Computed values

## an extra Y atom in porous organosilicate glass (SiCOH) with two methyl groups to three Si, charge 0, mean over cells' lowest sites
r2SCAN results
remark: this method missed its lab check; the glass is a bond-switching model
shortest Y–X distance (X = any atom): 2.07 Å

## Y interstitial in a-Si2N2O, net charge +1, mean of per-cell minimum-energy sites
r2SCAN results
remark: this method missed its lab check; a learned potential made the glass; the guest binds to a flaw of the glass in some cells
shortest Y–X distance (X = any atom): 2.07 Å